Crystal	Case	Method	Remark	Result
interstitial O₂ molecule in a-InZnO with In:Zn = 1:2	at a site beside a void where it rests at charge 0 as a triplet O2 molecule, with O bonded to Zn at 2.25 Å, Zn at 2.41 Å, and O bonded to no metal	HSE06 (relaxed in HSE06)	a learned potential made the glass; not checked against measurements, and a related check on crystals missed; one site in one model; includes a lasting rearrangement of the glass	double acceptor level (-/2-) below Ec 0.47 eV
gas-phase dissociation MgCp(CF3) → Mg(CF3) + Cp	-	B2GP-PLYP-D3(BJ)//ωB97X-D3(BJ)	not checked against measurements	bond dissociation energy (BDE) at 0 K 3.64 eV
CH₃CH₂OH* dissociation to CH₃CHOH* + H* on PF₃/Ir(111) with 2.9 PF₃ species/nm²	1.03 nm² surface supercell	RPBE//rev-vdW-DF2	-	Ea from the adsorbed reactant 0.88 eV; reverse activation energy relative to the separately adsorbed products 0.77 eV; ETS(covered) − ETS(clean), both relative to the gas phase 0.13 eV
hydroxylated monoclinic HfO2(001), with 7.6 bridging OH per nm²	surface Hf atom (bonded to 6 O, and to O of the adsorbate; 1.1 Å below the adsorbate-free surface's top heavy atom) beside reacted hexafluoroacetylacetone (enol) (split into C5HF6O2 (on Hf) and H (on O)), coverage 0.95 per nm²	r2SCAN+rVV10	other products may be lower	smallest bonded Hf–O distance 2.05 Å; max. Hf-O bond distance 2.26 Å; Hf–O(ads) bond length 2.21 Å